First-principles data

compound, symmetry, system, functional, remark, result
stannite-type silver zinc tin sulfide, -, "H_i defect, in the growth environment that most promotes this defect", r²SCAN with HSE06 band edges, -, formation energy in the +1 charge state with the Fermi level at the valence band maximum 0.40 eV; formation energy in the -1 charge state with the Fermi level at the valence band maximum 2.59 eV
monoclinic ZrO2, P21/c, Ca on Zr's site next to La on Zr's site, r2SCAN, the host may rearrange around Ca_Zr–La_Zr(0); the host may rearrange around Ca_Zr–La_Zr(-1), (1−/0) defect level above the top of the valence band 0.13 eV
fluorite-type calcium fluoride, "Fm-3m, #225", "Pd interstitial migration, q = +2, unpaired electrons: 2", HSE06, "r2SCAN's barrier changed by -0.37 eV from the smaller supercell to the larger, so it may not be converged in the cell's size", 3D migration barrier 2.30 eV
wurtzite gallium nitride, -, "Hf interstitial migration, q = +4", RPA+ on HSE06's orbitals, "In r2SCAN a form with the displaced host atom further from the guest, or the host further rearranged, lies up to 0.2 eV below the lowest compact form; this method missed its lab check", migration energy barrier Em within the (0 0 1) plane 1.78 eV
Sr6CaSn(BO3)6, R-3, "(11-20) surface, ending in O over half a plane of Sr and Sr, from the bulk band edges", r2SCAN, -, IP 4.4 eV
In8As7P, "F-43m, #216", "Mg_In defect, site multiplicity 16, Wyckoff letter e, coordinates 0.62 0.62 0.62", HSE06, -, (1−/0) defect level above the top of the valence band 0.03 eV; (1−/0) defect level below the bottom of the conduction band 0.51 eV
As2S1.875Se1.125, "P21/c, #14", disordered solid solution, HSE06, -, calculated bandgap energy 2.4 eV
dolomite calcium magnesium carbonate, "R-3, #148", "Li_Ca defect, in the growth environment that most promotes this defect", r²SCAN with HSE06 band edges, further charges may be stable, formation energy in the 0 charge state with the Fermi level at the valence band maximum 1.21 eV; formation energy in the -1 charge state with the Fermi level at the valence band maximum 3.25 eV